Calculated properties

ScNbGa (P4/nmm)
functional: DFT (PBEsol)
ħω_p (directional average): 3.842 eV
intraband plasma energy for polarisation parallel to the basal plane: 4.534 eV
intraband plasma frequency ωp (E ∥ c): 1.781 eV
direction-averaged ρλ: 16.92 10⁻¹⁶ Ω m²
in-plane ρλ product: 12.88 10⁻¹⁶ Ω m²
bulk resistivity × MFP, c direction: 45.26 10⁻¹⁶ Ω m²

PdIn2 (No. 140)
functional: r2SCAN meta-GGA
ħω_p (directional average): 6.606 eV
intraband plasma energy for polarisation parallel to the basal plane: 6.983 eV
intraband plasma frequency ωp (E ∥ c): 5.778 eV
direction-averaged ρλ: 11.33 10⁻¹⁶ Ω m²
in-plane ρλ product: 10.63 10⁻¹⁶ Ω m²
bulk resistivity × MFP, c direction: 13.03 10⁻¹⁶ Ω m²

YSc2Rh3 (P4/mmm)
functional: r2SCAN meta-GGA
ħω_p (directional average): 4.445 eV
intraband plasma energy for polarisation parallel to the basal plane: 4.503 eV
intraband plasma frequency ωp (E ∥ c): 4.326 eV
direction-averaged ρλ: 16.82 10⁻¹⁶ Ω m²
in-plane ρλ product: 16.85 10⁻¹⁶ Ω m²
bulk resistivity × MFP, c direction: 16.74 10⁻¹⁶ Ω m²

BaSrPt (No. 107), in the unit cell of BaSrCu
functional: DFT (PBEsol)
remark: doubtful: two programs disagree under PBEsol
ħω_p (directional average): 2.303 eV
intraband plasma energy for polarisation parallel to the basal plane: 2.270 eV
direction-averaged ρλ: 34.20 10⁻¹⁶ Ω m²
in-plane ρλ product: 33.42 10⁻¹⁶ Ω m²
bulk resistivity × MFP, c direction: 35.88 10⁻¹⁶ Ω m²

AgInSn (No. 166)
functional: DFT (PBEsol)
ħω_p (directional average): 7.088 eV
intraband plasma energy for polarisation parallel to the basal plane: 6.853 eV
intraband plasma frequency ωp (E ∥ c): 7.537 eV
direction-averaged ρλ: 10.97 10⁻¹⁶ Ω m²
in-plane ρλ product: 11.33 10⁻¹⁶ Ω m²
bulk resistivity × MFP, c direction: 10.30 10⁻¹⁶ Ω m²

Ta3Ni (No. 123)
functional: DFT (PBEsol)
ħω_p (directional average): 5.000 eV
intraband plasma energy for polarisation parallel to the basal plane: 5.370 eV
intraband plasma frequency ωp (E ∥ c): 4.163 eV
direction-averaged ρλ: 8.783 10⁻¹⁶ Ω m²
in-plane ρλ product: 7.310 10⁻¹⁶ Ω m²
bulk resistivity × MFP, c direction: 14.71 10⁻¹⁶ Ω m²

TaMoZn4 (No. 216)
functional: DFT (PBEsol)
ħω_p (directional average): 3.434 eV
direction-averaged ρλ: 16.22 10⁻¹⁶ Ω m²
Voigt-Reuss-Hill Poisson ratio ν_VRH: 0.250
speed of sound (longitudinal, polycrystalline): 5.508 km s⁻¹
aggregate shear-wave velocity VS: 3.178 km s⁻¹
θD from the mean sound velocity: 437.3 K

D022 NbGa3, uniaxial strain ε = +1.6% along [001]
functional: r2SCAN meta-GGA
remark: doubtful
ħω_p (directional average): 2.186 eV
intraband plasma frequency ωp (E ∥ c): 2.369 eV

HfPd4Au (No. 216)
functional: DFT (PBEsol)
ħω_p (directional average): 4.128 eV
direction-averaged ρλ: 14.54 10⁻¹⁶ Ω m²
Voigt-Reuss-Hill Poisson ratio ν_VRH: 0.335
speed of sound (longitudinal, polycrystalline): 4.596 km s⁻¹
aggregate shear-wave velocity VS: 2.290 km s⁻¹
θD from the mean sound velocity: 303.2 K

TaNiP (No. 187)
functional: r2SCAN meta-GGA
remark: doubtful
ħω_p (directional average): 1.871 eV
intraband plasma energy for polarisation parallel to the basal plane: 1.842 eV

Mg4PtCu (I422)
functional: r2SCAN meta-GGA
ħω_p (directional average): 6.150 eV
intraband plasma energy for polarisation parallel to the basal plane: 6.639 eV
intraband plasma frequency ωp (E ∥ c): 5.033 eV
direction-averaged ρλ: 12.32 10⁻¹⁶ Ω m²
in-plane ρλ product: 10.87 10⁻¹⁶ Ω m²
bulk resistivity × MFP, c direction: 16.82 10⁻¹⁶ Ω m²

SrAlGa4 (No. 191)
functional: DFT (PBEsol)
ħω_p (directional average): 6.780 eV
intraband plasma energy for polarisation parallel to the basal plane: 7.697 eV
intraband plasma frequency ωp (E ∥ c): 4.409 eV
direction-averaged ρλ: 11.37 10⁻¹⁶ Ω m²
in-plane ρλ product: 9.270 10⁻¹⁶ Ω m²
bulk resistivity × MFP, c direction: 20.79 10⁻¹⁶ Ω m²

TiTa3Si2 (No. 42)
functional: r2SCAN meta-GGA
remark: doubtful
ħω_p (directional average): 3.776 eV

LaGa2Ge2 (No. 139)
functional: DFT (PBEsol)
ħω_p (directional average): 6.276 eV
intraband plasma energy for polarisation parallel to the basal plane: 7.400 eV
intraband plasma frequency ωp (E ∥ c): 2.941 eV
direction-averaged ρλ: 12.30 10⁻¹⁶ Ω m²
in-plane ρλ product: 9.327 10⁻¹⁶ Ω m²
bulk resistivity × MFP, c direction: 34.02 10⁻¹⁶ Ω m²

ZrNiCu4 (No. 216)
functional: DFT (PBEsol)
remark: doubtful: two programs disagree under PBEsol
ħω_p (directional average): 2.616 eV

HfZrMo2 (No. 225)
functional: DFT (PBEsol)
ħω_p (directional average): 8.414 eV
direction-averaged ρλ: 3.901 10⁻¹⁶ Ω m²
Voigt-Reuss-Hill Poisson ratio ν_VRH: 0.419
speed of sound (longitudinal, polycrystalline): 4.368 km s⁻¹
aggregate shear-wave velocity VS: 1.633 km s⁻¹
θD from the mean sound velocity: 211.2 K

Ti4SeS (No. 187), in the unit cell of Hf4SeS
functional: DFT (PBEsol)
ħω_p (directional average): 1.721 eV
intraband plasma energy for polarisation parallel to the basal plane: 1.975 eV
intraband plasma frequency ωp (E ∥ c): 1.041 eV
direction-averaged ρλ: 29.06 10⁻¹⁶ Ω m²
in-plane ρλ product: 22.14 10⁻¹⁶ Ω m²
bulk resistivity × MFP, c direction: 77.45 10⁻¹⁶ Ω m²

LaSrMg4 (No. 216)
functional: DFT (PBEsol)
ħω_p (directional average): 2.935 eV
direction-averaged ρλ: 22.60 10⁻¹⁶ Ω m²
Voigt-Reuss-Hill Poisson ratio ν_VRH: 0.247
speed of sound (longitudinal, polycrystalline): 4.343 km s⁻¹
aggregate shear-wave velocity VS: 2.517 km s⁻¹
θD from the mean sound velocity: 271.4 K

ZrVRu2 (No. 123)
functional: r2SCAN meta-GGA
remark: doubtful
ħω_p (directional average): 4.307 eV
intraband plasma energy for polarisation parallel to the basal plane: 4.205 eV
intraband plasma frequency ωp (E ∥ c): 4.504 eV

LaIn2 (No. 74)
functional: r2SCAN meta-GGA
ħω_p (directional average): 2.778 eV
direction-averaged ρλ: 22.11 10⁻¹⁶ Ω m²

CdGaSn2 (No. 123), in the unit cell of InGaSn2
functional: DFT (PBEsol)
ħω_p (directional average): 9.210 eV
intraband plasma energy for polarisation parallel to the basal plane: 9.741 eV
intraband plasma frequency ωp (E ∥ c): 8.045 eV
direction-averaged ρλ: 7.986 10⁻¹⁶ Ω m²
in-plane ρλ product: 7.166 10⁻¹⁶ Ω m²
bulk resistivity × MFP, c direction: 10.36 10⁻¹⁶ Ω m²

Mg5Si (No. 189)
functional: DFT (PBEsol)
ħω_p (directional average): 5.992 eV
intraband plasma energy for polarisation parallel to the basal plane: 5.709 eV
intraband plasma frequency ωp (E ∥ c): 6.522 eV
direction-averaged ρλ: 14.04 10⁻¹⁶ Ω m²
in-plane ρλ product: 15.83 10⁻¹⁶ Ω m²
bulk resistivity × MFP, c direction: 11.45 10⁻¹⁶ Ω m²

AgPtPd2 (No. 123), in the unit cell of MgPtPd2
functional: DFT (PBEsol)
ħω_p (directional average): 6.627 eV
intraband plasma energy for polarisation parallel to the basal plane: 6.466 eV
intraband plasma frequency ωp (E ∥ c): 6.938 eV
direction-averaged ρλ: 6.458 10⁻¹⁶ Ω m²
in-plane ρλ product: 6.753 10⁻¹⁶ Ω m²
bulk resistivity × MFP, c direction: 5.940 10⁻¹⁶ Ω m²

Ta3Sb (No. 221)
functional: DFT (PBEsol)
ħω_p (directional average): 2.588 eV
direction-averaged ρλ: 36.06 10⁻¹⁶ Ω m²

ScZr3O (No. 221)
functional: DFT (PBEsol)
ħω_p (directional average): 4.437 eV
direction-averaged ρλ: 9.394 10⁻¹⁶ Ω m²
Voigt-Reuss-Hill Poisson ratio ν_VRH: 0.280
speed of sound (longitudinal, polycrystalline): 5.895 km s⁻¹
aggregate shear-wave velocity VS: 3.259 km s⁻¹
θD from the mean sound velocity: 411.3 K

Mg2Sn (magnesium stannide) (No. 194), in the unit cell of Mg2Ga
functional: DFT (PBEsol)
ħω_p (directional average): 8.164 eV
intraband plasma energy for polarisation parallel to the basal plane: 8.660 eV
intraband plasma frequency ωp (E ∥ c): 7.069 eV
direction-averaged ρλ: 9.542 10⁻¹⁶ Ω m²
in-plane ρλ product: 8.972 10⁻¹⁶ Ω m²
bulk resistivity × MFP, c direction: 10.93 10⁻¹⁶ Ω m²

BaSrCd2Zn2 (No. 164), in the unit cell of BaSrAg2Zn2
functional: r2SCAN meta-GGA
ħω_p (directional average): 4.819 eV
intraband plasma energy for polarisation parallel to the basal plane: 5.424 eV
intraband plasma frequency ωp (E ∥ c): 3.291 eV
direction-averaged ρλ: 13.89 10⁻¹⁶ Ω m²
in-plane ρλ product: 10.91 10⁻¹⁶ Ω m²
bulk resistivity × MFP, c direction: 30.67 10⁻¹⁶ Ω m²

GaGe (No. 129), in the unit cell of SnGe
functional: DFT (PBEsol)
ħω_p (directional average): 8.514 eV
intraband plasma energy for polarisation parallel to the basal plane: 8.835 eV
intraband plasma frequency ωp (E ∥ c): 7.831 eV
direction-averaged ρλ: 8.600 10⁻¹⁶ Ω m²
in-plane ρλ product: 7.798 10⁻¹⁶ Ω m²
bulk resistivity × MFP, c direction: 10.83 10⁻¹⁶ Ω m²

LaRuGe2 (R-3m)
functional: r2SCAN meta-GGA
remark: doubtful
ħω_p (directional average): 4.180 eV
intraband plasma energy for polarisation parallel to the basal plane: 4.734 eV
intraband plasma frequency ωp (E ∥ c): 2.756 eV

NbTa3Si2 (Fmm2)
functional: DFT (PBEsol)
remark: doubtful
ħω_p (directional average): 3.256 eV

TaIr2In (No. 139)
functional: r2SCAN meta-GGA
remark: doubtful
ħω_p (directional average): 2.976 eV
intraband plasma energy for polarisation parallel to the basal plane: 1.990 eV
direction-averaged ρλ: 34.65 10⁻¹⁶ Ω m²
in-plane ρλ product: 62.63 10⁻¹⁶ Ω m²

MgTi2Pd3 (No. 123), in the unit cell of MgSc2Pd3
functional: r2SCAN meta-GGA
remark: doubtful
ħω_p (directional average): 4.550 eV
intraband plasma energy for polarisation parallel to the basal plane: 4.630 eV
intraband plasma frequency ωp (E ∥ c): 4.386 eV
direction-averaged ρλ: 10.45 10⁻¹⁶ Ω m²
in-plane ρλ product: 10.01 10⁻¹⁶ Ω m²
bulk resistivity × MFP, c direction: 11.44 10⁻¹⁶ Ω m²